Al4Ag8Y (space group #139) by r2SCAN -> density 7.71 g/cm³, energy above competing phases -10 meV/atom, cohesive energy 3.40 eV/atom, states at Fermi level 0.31 per eV per atom
Rh2AuZn2 (space group Pmma), (001) surface, sites: 1 by RPA, on RPBE's structures -> adsorption energy of OH in the RPA 1.16 eV
MgGa2SnN4 (space group I-4) by r2SCAN -> shear modulus 85 GPa, Young's modulus 218 GPa
TaTiBa2O6 (space group #225), neutral vacancy on the O sublattice, oxygen-rich environment by r2SCAN -> formation energy 6.82 eV
OsGe2 (space group #12) by r2SCAN+rVV10 -> magnetic moment 0.00 μB/atom
La6GeTe7 (space group #4), (102) surface by RPBE -> adsorption energy of H by RPBE -0.18 eV
RbBaCuSnSe4 (space group I-4), (130) surface by r2SCAN (remark: may be polar) -> surface energy 0.31 J/m2
Pd9Hf3K2P7 (space group #174) by r2SCAN -> formation energy -0.78 eV/atom